Computed values

We ran HSE06 on Ge1 Si6 Sn3 (space group R3m) and found that its energy of formation is 0.15 eV/atom.
We ran r2SCAN+SOC on As2 Bi2 K1 Rb3 Sr4 (space group Imm2) and found that its energy of formation is -0.90 eV/atom.
When La3Zn2Si (space group P4/mmm) is calculated with optB88-vdW (remark: doubtful: it includes the strain energy of another functional's geometry), the energy of formation is -0.40 eV/atom.
When Ga1 Pt2 Ti1 (space group P6₃/mmc) is calculated with r²SCAN, the energy of formation is -0.90 eV/atom.
When Cd2 Mg2 S1 Te3 (space group Amm2) is calculated with PBEsol, the energy of formation is -0.67 eV/atom.
We ran PET-OMAD-S (machine-learned potential) on Ge3 Si1 Ti2 (space group Cm) and found that its energy of formation is -0.39 eV/atom.
We ran r²SCAN on Mg1 O3 Sn1 (space group Imma) and found that its energy of formation is -2.19 eV/atom.
When Zr4AuZn3 (space group P4/mmm) is calculated with PBEsol, the energy of formation is -0.34 eV/atom.
We ran r²SCAN on Al1 Cs1 I6 Sr1 (space group P312) and found that its energy of formation is -1.49 eV/atom.
We ran AM05 on Rh1 Ti2 (space group I4/mmm) and found that its energy of formation is -0.62 eV/atom.
When Ba2 Cu1 Pd1 (space group R3m) is calculated with HSE06 (remark: doubtful: it includes the strain energy of another functional's geometry), the energy of formation is -0.40 eV/atom.
When As4 In4 S1 Zn1 (space group R3m) is calculated with optB88-vdW (remark: doubtful: it includes the strain energy of another functional's geometry), the energy of formation is -0.30 eV/atom.
When Y2ScInN4 (space group Cmmm) is calculated with r²SCAN, the energy of formation is -1.50 eV/atom.
When Br1 Cl2 Rb3 (space group P3̄m1) is calculated with r²SCAN, the energy of formation is -2.17 eV/atom.
When C4 Hf1 Ta1 V2 (space group Pmm2) is calculated with PET-OMAD-S (machine-learned potential), the energy of formation is -0.64 eV/atom.
When PdPbS4 (space group C2/m) is calculated with LDA, the energy of formation is -0.40 eV/atom.